First-principles data

r²SCAN gives a random alloy of GaN0.964As0.036 [F-43m] a mean first-shell distance R for Ga–N pairs of 1.96 Å and a mean first-shell distance R for Ga–As pairs of 2.26 Å.
r²SCAN gives a random solid solution of B0.967Ir0.033As [F-43m] a mean first-shell distance R for B–As pairs of 2.08 Å and a mean first-shell distance R for Ir–As pairs of 2.31 Å.
r²SCAN predicts that a random solid solution of Nb0.5Cr0.5B2 [P6/mmm] has a mean first-shell distance R for Nb–B pairs of 2.41 Å and a mean first-shell distance R for Cr–B pairs of 2.38 Å.
r²SCAN+rVV10 gives a random alloy of Mo0.85Pt0.15S2 [R3m] a mean first-shell distance R for Mo–S pairs of 2.41 Å and a mean first-shell distance R for Pt–S pairs of 2.54 Å.
r²SCAN+rVV10 predicts that a random alloy of Ta0.75W0.25Se2 [P63/mmc] has a mean first-shell distance R for Ta–Se pairs of 2.59 Å and a mean first-shell distance R for W–Se pairs of 2.56 Å.
r²SCAN predicts that a random solid solution of GdAl0.625Sc0.375O3 [Pnma] has a mean first-shell distance R for Al–O pairs of 1.94 Å and a mean first-shell distance R for Sc–O pairs of 2.07 Å.
r²SCAN predicts that a random solid solution of Cu2Cd0.25Zn0.75GeS4 [Pmn21] has a mean first-shell distance R for Cd–S pairs of 2.52 Å and a mean first-shell distance R for Zn–S pairs of 2.36 Å.
r²SCAN predicts that a random solid solution of In0.75Y0.25N [P63mc] has a mean first-shell distance R for In–N pairs of 2.17 Å and a mean first-shell distance R for Y–N pairs of 2.25 Å.
r²SCAN+rVV10 gives a random solid solution of Hg0.743Zn0.257Te [F-43m] a mean first-shell distance R for Hg–Te pairs of 2.82 Å and a mean first-shell distance R for Zn–Te pairs of 2.65 Å.
r²SCAN+rVV10 gives a random solid solution of ZnSn0.125Si0.875As2 [I-42d] a mean first-shell distance R for Sn–As pairs of 2.57 Å and a mean first-shell distance R for Si–As pairs of 2.37 Å.
r²SCAN predicts that a random solid solution of Gd2Ti1.5Sn0.5O7 [Fd-3m] has a mean first-shell distance R for Ti–O pairs of 1.97 Å and a mean first-shell distance R for Sn–O pairs of 2.05 Å.
r²SCAN predicts that a random solid solution of Ga1.5Rh0.5O3 [R-3c] has a mean first-shell distance R for Ga–O pairs of 2.01 Å and a mean first-shell distance R for Rh–O pairs of 2.04 Å.
r²SCAN+U gives a random solid solution of Ni2Ge0.25Fe0.75O4 [Fd-3m] a mean first-shell distance R for Ge–O pairs of 1.77 Å and a mean first-shell distance R for Fe–O pairs of 1.91 Å.
r²SCAN predicts that a random alloy of CdSiAs1.5P0.5 [I-42d] has a mean first-shell distance R for Cd–As pairs of 2.64 Å, a mean first-shell distance R for Cd–P pairs of 2.58 Å, a mean first-shell distance R for Si–As pairs of 2.36 Å and a mean first-shell distance R for Si–P pairs of 2.27 Å.
r²SCAN predicts that a random solid solution of MgTi0.625Ge0.375O3 [R-3] has a mean first-shell distance R for Ti–O pairs of 1.97 Å and a mean first-shell distance R for Ge–O pairs of 1.92 Å.
r²SCAN+rVV10 predicts that a random solid solution of HfSe0.333S2.667 [P21/m] has a mean first-shell distance R for Hf–Se pairs of 2.72 Å, a mean first-shell distance R for Hf–S pairs of 2.65 Å, an average NN distance d(Se–Se) of 2.35 Å, a mean first-shell distance R for Se–S pairs of 2.22 Å and an average NN distance d(S–S) of 2.08 Å.
r²SCAN predicts that a random alloy of Mg0.233Tb0.767S [Fm-3m] has a mean first-shell distance R for Mg–S pairs of 2.66 Å and a mean first-shell distance R for Tb–S pairs of 2.77 Å.
r²SCAN gives a random solid solution of Zn0.75Mg0.25GeAs2 [I-42d] a mean first-shell distance R for Zn–As pairs of 2.46 Å and a mean first-shell distance R for Mg–As pairs of 2.57 Å.
r²SCAN+U gives a random solid solution of BaMo0.5Zr0.5(PO4)2 [P-1] a mean first-shell distance R for Mo–O pairs of 2.03 Å and a mean first-shell distance R for Zr–O pairs of 2.08 Å.
r²SCAN gives a random solid solution of Zr0.925Si0.075O2 [P21/c] a mean first-shell distance R for Zr–O pairs of 2.17 Å and a mean first-shell distance R for Si–O pairs of 2.06 Å.
r²SCAN+rVV10 predicts that a random solid solution of GeS0.375Se0.625 [Pnma] has a mean first-shell distance R for Ge–S pairs of 2.43 Å and a mean first-shell distance R for Ge–Se pairs of 2.56 Å.
r²SCAN gives a random solid solution of Cu2Cd0.25Mn0.75SiS4 [Pmn21] a mean first-shell distance R for Cd–S pairs of 2.53 Å and a mean first-shell distance R for Mn–S pairs of 2.43 Å.
r²SCAN+rVV10 gives a random solid solution of In0.756Al0.244Sb [F-43m] a mean first-shell distance R for In–Sb pairs of 2.82 Å and a mean first-shell distance R for Al–Sb pairs of 2.69 Å.
r²SCAN predicts that a random solid solution of La2Cu0.75Pd0.25O4 [I4/mmm] has a mean first-shell distance R for Cu–O pairs of 1.99 Å and a mean first-shell distance R for Pd–O pairs of 2.06 Å.
r²SCAN+rVV10 gives a random alloy of Sr2.667Ca0.333SiO [Pnma] a mean first-shell distance R for Sr–O pairs of 2.53 Å and a mean first-shell distance R for Ca–O pairs of 2.42 Å.
r²SCAN gives a random solid solution of Mg2Ge0.743Si0.257 [Fm-3m] a mean first-shell distance R for Mg–Ge pairs of 2.76 Å and a mean first-shell distance R for Mg–Si pairs of 2.75 Å.
r²SCAN+rVV10 predicts that a random solid solution of HgTe0.629S0.371 [F-43m] has a mean first-shell distance R for Hg–Te pairs of 2.81 Å and a mean first-shell distance R for Hg–S pairs of 2.59 Å.
r²SCAN+rVV10 predicts that a random solid solution of ZnTe0.489Se0.511 [F-43m] has a mean first-shell distance R for Zn–Te pairs of 2.61 Å and a mean first-shell distance R for Zn–Se pairs of 2.47 Å.
r²SCAN gives a random alloy of CuAl0.5In0.5S2 [I-42d] a mean first-shell distance R for Al–S pairs of 2.28 Å and a mean first-shell distance R for In–S pairs of 2.47 Å.
r²SCAN gives a random solid solution of In0.5Ga0.5N [P63mc] a mean first-shell distance R for In–N pairs of 2.14 Å and a mean first-shell distance R for Ga–N pairs of 1.97 Å.
r²SCAN gives a random solid solution of CuIn0.375B0.625Se2 [I-42d] a mean first-shell distance R for In–Se pairs of 2.57 Å and a mean first-shell distance R for B–Se pairs of 2.12 Å.
r²SCAN predicts that a random solid solution of Mn5Si2.25Ge0.75 [P63/mcm] has a mean first-shell distance R for Mn–Si pairs of 2.50 Å, a mean first-shell distance R for Mn–Ge pairs of 2.54 Å, an average NN distance d(Si–Si) of 2.80 Å, a mean first-shell distance R for Si–Ge pairs of 2.84 Å and an average NN distance d(Ge–Ge) of 2.88 Å.